Zr₅Te₆ in P3̄m1, substitutional lutetium on the zirconium site (LuZr) (site 1 of 4), 1 in 15 by hybrid DFT (HSE06) → substitutional energy -0.1 eV
cubic perovskite barium zirconium oxide, substitutional sodium on the barium site (NaBa), 1 in 8 by r2SCAN+SOC → substitutional energy 5.2 eV
ZrTi₂N₃ in P3̄m1, substitutional carbon on the nitrogen site (CN) (site 2 of 4), 1 in 24 by MACE-MPA-0 (machine-learned potential) → substitutional energy 1.5 eV
MgHfRhGa in F4̄3m, substitutional zinc on the gallium site (ZnGa), 1 in 8 by BEEF-vdW → substitutional energy 0.3 eV
CaPd₂Ga₃ in P6/mmm, substitutional zinc on the gallium site (ZnGa), 1 in 18 by r2SCAN+D3(BJ)-ATM (remark: doubtful: it includes the strain energy of another functional's geometry) → substitutional energy 0.2 eV
K2Sn2S5 in C2/c, As substituting for S (site 1 of 3), 1 in 20 by DFT (r2SCAN) → substitutional energy 1.8 eV
Hf3Co2Ni4Si6 in C2/m, Pt substituting for Ni (site 1 of 2), 1 in 12 by PET-OMat-S (machine-learned potential) → substitutional energy -0.1 eV
Fe₂AgS₃ in Cmce, substitutional cadmium on the silver site (CdAg), 1 in 4 by vdW-DF (remark: doubtful: it includes the strain energy of another functional's geometry) → substitutional energy -0.4 eV
orthorhombic plumbous oxide, substitutional tantalum on the lead site (TaPb), 1 in 16 by DFT (r2SCAN) (remark: doubtful: it includes the strain energy of another functional's geometry) → substitutional energy -0.4 eV
L10 VIr, substitutional arsenic on the vanadium site (As_V), 1 in 16 by AM05 (remark: doubtful: it includes the strain energy of another functional's geometry) → substitutional energy 0.8 eV
Fe₃Al₄ in I4/mmm, substitutional zinc on the iron site (ZnFe) (9-fold site), 1 in 15 by DFT-PBEsol → substitutional energy 0.9 eV
chalcopyrite silver indium disulfide, substitutional ruthenium on the indium site (RuIn), 1 in 8 by PET-OMat-S (machine-learned potential) → substitutional energy 2.4 eV
ZrNiSi in P4/nmm, substitutional copper on the nickel site (CuNi), 1 in 8 by SOGGA → substitutional energy 0.6 eV
HfTi₂B₄ in Immm, substitutional niobium on the titanium site (NbTi), 1 in 10 by PET-OMat-S (machine-learned potential) → substitutional energy 0.1 eV
Hf₁₀VSnSb₄ in C2, substitutional tungsten on the hafnium site (W_Hf) (6-fold site), 1 in 20 by PET-MAD-S 1.6 (machine-learned potential) → substitutional energy 1.3 eV
Tl2ReBr6 in C2/m, Te substituting for Br (site 1 of 2), 1 in 24 by r2SCAN+rVV10 (remark: not the ground state) → substitutional energy 2.0 eV
Ta4MoS3Se7 in Cm, Cl substituting for S (site 1 of 3), 1 in 9 by rVV10 → substitutional energy -0.5 eV
Ti₂RhSi₂ in P4/mbm, substitutional germanium on the silicon site (GeSi), 1 in 12 by r2SCAN+SOC (remark: doubtful: it includes the strain energy of another functional's geometry) → substitutional energy 0.6 eV
cupric molybdate-III, substitutional hafnium on the copper site (HfCu), 1 in 4 by r2SCAN+rVV10 (remark: not the ground state; doubtful: it includes the strain energy of another functional's geometry) → substitutional energy -8.1 eV
wurtzite ZnSe in P63mc, Zr substituting for Zn, 1 in 24 by hybrid DFT (HSE06) → substitutional energy 1.1 eV
Mg₄Sc₃Ag in P4/mmm, substitutional hafnium on the scandium site (HfSc) (14-fold site), 1 in 12 by DFT-PBEsol → substitutional energy 0.6 eV
Zr₄O in Pm3̄m, substitutional carbon on the oxygen site (CO), 1 in 7 by DFT-PBEsol → substitutional energy 4.1 eV
LaYIrZn in F4̄3m, substitutional lutetium on the lanthanum site (LuLa), 1 in 8 by DFT (r2SCAN) → substitutional energy -0.6 eV
La4Au3Ag in Pm, Hf substituting for La (site 4 of 4), 1 in 16 by MS-B86bl (remark: doubtful: it includes the strain energy of another functional's geometry) → substitutional energy 1.2 eV